At the HISS level, a (11-20)-oriented surface of CdGeTeO6 (P312) (t_film = 5.1 Å) shows an ionization potential (IP) of 9.48 eV.
According to LDA, the (100) surface of ZnAlNO (Pca21) (8.2 Å film) has an ionization potential (IP) of 5.83 eV.
According to HSE06, a (100)-oriented surface of BPSe4 (I-4) (t_film = 11.2 Å) has an ionization potential (IP) of 5.88 eV.
According to HSE06, a (0001)-oriented surface of YLuO3 (R-3) (t_film = 19.8 Å) has an ionization potential (IP) of 4.33 eV.
At the HSE12s level, a (001)-oriented surface of lithium peroxide (LiO) (Pnma) (t_film = 12.3 Å) shows an ionization potential (IP) of 5.29 eV.
According to r2SCAN+rVV10, the (010) surface of Cd3HgSeTe3 (Cm) (11.3 Å film) has an ionization potential (IP) of 5.50 eV.
At the HSE06 level, a sheet of As2O3 shows an ionization potential (IP) of 6.80 eV.
At the rVV10 level, an atomically thin sheet of GeSbTe3 (R-3) (1 monolayer) shows an ionization potential (IP) of 5.14 eV.
At the HSE06 level, a (001)-oriented surface of lutetium phosphate (LuPO4) (I4_1/a) (t_film = 5.5 Å) shows an ionization potential (IP) of 8.41 eV.
According to PBEsol, the (110) surface of HgZnSeTe (Pmn21) (7.7 Å film) has an ionization potential (IP) of 5.35 eV.
At the r2SCAN level, a (100)-oriented surface of ordered ZnS0.4Te0.6 (I-4m2) (t_film = 4.1 Å) shows an ionization potential (IP) of 5.32 eV.
At the r2SCAN level, a (110)-oriented surface of K2NaCrH6 (Fm-3m) (t_film = 11.4 Å) shows an ionization potential (IP) of 4.63 eV.